First-principles data

- rhombohedral yttrium oxyfluoride (#166), copper interstitial defect: DFT (r2SCAN) shortest Cu–O separation, defect charge +3 1.91 Å, shortest Cu–O separation, defect charge +2 1.89 Å
- amorphous indium gallium zinc oxide with an atomic ratio of In:Ga:Zn = 5:1:6, In atom (bonded to 5 O at 2.04 to 2.41 Å), quenched, defect-free, sample ID 3: r2SCAN with semicore states (remark: such values missed their lab check, which had only other elements; a learned potential made the glass) C_Q(¹¹⁵In) -370 MHz
- adsorbate-free cubic-phase TaN(100) with structural distortion, Si atom (bonded to N and 3 C; one of 2 alike) of intact adsorbed SiMe3(NHSiMe3), adsorption density 0.65 nm⁻²: RPBE ΔSCF on r2SCAN+rVV10 geometries (remark: its lab check passed, but had no case like this; the thin slab distorts; the surface is metastable, as it has a lower form; the slab is probably too thin, so it may be 0.4 eV off; at best metastable, as a reacted form is lower; the hole is probably overscreened in this small cell) Si 2p3/2 binding energy (referenced to the Fermi level, calibrated to one measured line) 102.41 eV
- amorphous InGaZnO₄ generated with a cooling rate of 270 K/ps, O atom (bonded to 2 In, 1 Ga and 1 Zn at 1.89 to 2.35 Å), quenched, defect-free, sample ID 3: HSE06 on r2SCAN geometries (remark: such values missed their lab check; a learned potential made the glass; the sign means little, as η is near 1) ¹⁷O QCC (C_Q) 3.19 MHz
- aqueous conversion of [WO2(C3H3O4)2(H2O)] (octahedral, singlet, ligand bound by 3 carboxyl O, protonated at carboxyl O ×2) to [WO2(C3H3O4)2] (octahedral, singlet, ligand bound by 4 carboxyl O, protonated at carboxyl O ×2), balanced by liquid water; ligand, in any protonation state: malonate: ωB97M-V/SMD//B3LYP-D4 with 12 explicit outer waters and a learned potential's vibrations (remark: not checked against measurements; unsure by about 10 kJ/mol; a species often fell apart among outer waters) standard Gibbs energy change (ΔG°, 25 °C) 10.0 kJ/mol
- bare W(110), bis(tert-butylimido)bis(dimethylamido)molybdenum adsorbed on a full inhibitor layer of 3-hexyne (bound by hexyne → C6H9* + ½ H2; 3.4 per nm²), 1.48 nm² cell: rev-vdW-DF2//r2SCAN+rVV10 (remark: not checked against measurements; its electronic state is in doubt) energy change on adsorption of the intact molecule (negative if bound) -0.72 eV
- β-phase Si₃N₄ (0001) facet with areal densities [Si-H] = 6.0 nm⁻² and [NH] = 6.0 nm⁻², reaction N-H* + HfCl4 → N-HfCl3* + HCl, 1.50 nm² supercell, gas pressure 10 Pa: transition-state theory on rev-vdW-DF2//r2SCAN+rVV10 (remark: this method missed its lab check on sticking probabilities; a lower path may exist; with estimated vibrations) decadic logarithm of the rate coefficient in s⁻¹ for reaction out of the adsorbed state at 250 °C -9.2
- 4H-silicon carbide, substitutional indium on the silicon site, polytype 4H, site Si_h, q = -1, N_def = 1E20 cm^-3, T = 300 K, BTE-RTA, carrier scattering excluded: HSE06 (partly with r2SCAN force constants) + T-matrix and Boltzmann transport (remark: the same calculation in r2SCAN missed its lab check on dopants that give free carriers; the defect's scattering is probably a little low; from a small supercell, whose images affect the defect strongly) frequency at which the cumulative κL reaches 50% of its total 2.6 THz, mean free path below which phonons carry 50% of the heat 1000 nm
- otherwise clean Si(001)-2×1 with one As atom in the nearest like top site not bonded to the site, reaction H* + H* → H2(g) (recombinative desorption) at the two atoms of one dimer (Si-H and Si-H), A = 2.36 nm² per surface cell: transition-state theory on rev-vdW-DF2//r2SCAN+rVV10 (remark: r2SCAN+rVV10 missed its lab check on barriers) log10[k(400 °C)/s⁻¹] -4.1, log10[k(600 °C)/s⁻¹] -0.1, log10[k(800 °C)/s⁻¹] 2.5, log10[k(1000 °C)/s⁻¹] 4.2
- anatase TiO2 with 1 La for Ti and 1 interstitial H in 8 formula units, lowest arrangement found, stress-free, space group P1, the ideal anatase cell's axes a ≤ b: DFT (PBEsol) (remark: not checked against measurements; the cell is polar, so this may be a frozen ferroelectric's response; includes local shifts around the defects) ionic polarisation using formal charges 6.8 μC/cm²
- pristine RuAl (110) facet, surface Ru atom (bonded to H, 6 Al and 4 Ru; level with the adsorbate-free surface's top heavy atom; one of 2 alike) beside reacted SiH3 (split into SiH (on Ru) and 2 × H (on Ru)), adsorption density 1.00 nm⁻²: r2SCAN+rVV10 (remark: other products may be lower) bond length d(Ru-H) 1.86 Å, shortest Ru-Al bond distance 2.56 Å, d_max(Ru–Al) 2.61 Å, minimum Ru–Ru bond length 2.95 Å, maximum bond distance r_max(Ru–Ru) 3.01 Å
- ZrO₂:Y (tetragonal P42/nmc, 12.5 cat.% Y, compensating V_O at 3.12% of O sites, dopants sequentially filling adjacent cation planes ⊥ polar-phase c axis), Zr₂₈Y₄O₆₂ supercell, zero stress: r2SCAN+rVV10 (remark: the tetragonal cell is distorted, and is tetragonal only on average; the cell is held, and may deform if free; the atoms moved further after the cell was relaxed, which leaves some stress) mean Z* of Y 4.01 e, mean Z* of Zr 5.37 e, mean Z* of O -2.68 e
- clean α-Al₂O₃(0001) surface, ordered monolayer of the thiol C8H18S (R-SH → RS* + H*, R = octyl, H* on a surface anion), molecular coverage 2.56 nm⁻², 1 per periodic cell: optB88-vdW on rev-vdW-DF2 geometries (remark: not checked against measurements) grafting energy per molecule from the vapour onto the ungrafted surface (favourable when negative) -2.42 eV
- H₂ adsorbed on the silicon-terminated (112) face of tetragonal MoSi₂ already covered with 16.9 fluorine atoms per square nanometer, in-plane cell area 1.24 nm²: r2SCAN+rVV10//rev-vdW-DF2 (remark: the same calculation in rev-vdW-DF2 missed its lab check on clean surfaces; the surface itself rearranges; may include a further rebuilding of the surface) chemisorption or physisorption energy (negative if bound) -0.08 eV, weakening of adsorption relative to the clean surface (positive if weaker) -0.02 eV
- (0001) face of ruthenium with 25% of its hcp hollows filled by oxygen in a 2×2 superstructure, surface O atom (bonded to Ru, and to C of the adsorbate; 0.9 Å above the adsorbate-free surface's top heavy atom) beside intact adsorbed thiophene, adsorption density 0.99 nm⁻²: r2SCAN on r2SCAN+rVV10 geometries (remark: partly dissociated, with a bond stretched by over 18%; a bond of the surface opens) atoms-in-molecules (AIM) charge on O in the ground state -1.12 e, Bader charge on core-ionised O, counting the hole's positive charge -0.72 e
- dimerized Ge(100)-(2×1) slab with one Ge–OH and one Ge–H bond per dimer (all Ge–OH on the same side of the row), band of the bend of OH bonded to Ge (the lower in wavenumber of 2 such; one mode per cell) at the reacting site after the step O-H* + HfCl4 → O-HfCl3* + HCl, in-plane cell area of 1.3 nm²: DFT (PBEsol) (remark: the product may have lower forms) harmonic frequency 880 cm^-1
- bare Mo(110) versus amorphous SiO2 with 4.1 OH per nm², initial uptake of bis(tert-butylimido)bis(dimethylamido)molybdenum after the inhibitor pyridine (100 Pa; a layer with a one-molecule gap in each cell wherever it stays), precursor at 10 Pa: transition-state theory on r2SCAN+rVV10 (no better than guessing on published processes) (remark: this method missed its lab check on sticking probabilities; first steps on ideal surfaces, not a film's selectivity; one patch of a glass that a learned potential made; the limits are for a further step that takes 1 s or no time; the slab has a lower form; this approach missed its lab check on selectivity; uptake on Mo(110) is rough; uptake on SiO2 may be too high) lower bound on log10 of the ratio of uptake rates, Mo(110) to SiO₂, at 150 °C -26.3, lower bound on log10 of the ratio of uptake rates, Mo(110) to SiO₂, at 250 °C -23.2, lower bound on log10 of the ratio of uptake rates, Mo(110) to SiO₂, at 350 °C -21.6, upper bound for the uptake rate on Mo(110) relative to that on SiO₂, as log10, at 150 °C -21.1, upper bound for the uptake rate on Mo(110) relative to that on SiO₂, as log10, at 250 °C -18.9, upper bound for the uptake rate on Mo(110) relative to that on SiO₂, as log10, at 350 °C -17.5
- dinickel silicide (Ni₂Si) (#62), silicon atoms randomly occupying nickel lattice sites, Ni-site fraction 9%, overall site fraction 6.2/100: r2SCAN on PBEsol geometries approximate percentage of the projected density of states at EF on Si atoms 10 %, approximate percentage of the projected density of states at EF on Ni atoms 90 %
- loss of NH₃ from gas-phase SiF₃(NH₃)⁺ to form SiF₃⁺: ωB97M-V//ωB97X-D3(BJ) (remark: not checked against measurements) 0 K dissociation energy 4.04 eV
- Ru interstitial in a-Hf₂Si₂O₅N₂, net charge 0, mean of the cells: DFT (r2SCAN) (remark: a learned potential made the glass) Bader net charge qB of Ru at the initial site of the migration path 0.24 e, initial-state total magnetic moment for migration 0 Bohr magnetons, nearest-neighbor distance of Ru in the initial state of migration 2.09 Å, deformation energy of the glass, initial site of the hop 1.92 eV
- 2×1-reconstructed Si(100) with both atoms of each dimer terminated by one H apiece, reaction Hf(MeCp)2Me2 → Hf(MeCp)2Me* + Me* (opening one of the surface's Si-Si bonds; Hf(MeCp)2Me2 = dimethylbis(methylcyclopentadienyl)hafnium), 1.18 nm² supercell, gas pressure 10 Pa: transition-state theory on r2SCAN+rVV10 (remark: this method missed its lab check on sticking probabilities; a lower path may exist; a structure isn't fully relaxed; crowded by its periodic images; with estimated vibrations) log10 of the pre-exponential factor for the reaction from the adsorbed state in s⁻¹ at 250 °C 11.8, decadic logarithm of the rate coefficient in s⁻¹ for reaction out of the adsorbed state at 250 °C -5.9
- scandium-doped GaN, hexagonal BN-like polymorph with planarity enforced, 25% cation-site doping, in-plane cell vectors of the wurtzite phase's (0001) plane scaled by +1% biaxial strain, one special quasi-random Ga₃₆Sc₁₂N₄₈ cell: DFT (r2SCAN) (remark: not checked against measurements) a 3.306 Å, cell length c 4.845 Å
- HfF4 adsorbed on hydroxylated monoclinic ZrO2(-111), with 4.5 bridging OH per nm², coverage 0.75 per nm², intact: r2SCAN+rVV10 (remark: a bond of the surface opens) deformation energy of the substrate 1.19 eV, adsorbate deformation energy 1.63 eV, E_int between the deformed adsorbate and surface -6.59 eV, non-local van der Waals contribution to the adsorption energy -0.37 eV, adsorption ΔZPE 0.04 eV, maximum adsorbate vibrational wavenumber (harmonic approximation) 629 cm^-1
- gaseous BCl2(NMe3), name: dichloro(trimethylamine)boron: ωB97M-V without VV10//ωB97X-D3(BJ) (remark: not checked against measurements) rotationally averaged electronic polarisability in the static limit 13.9 Å^3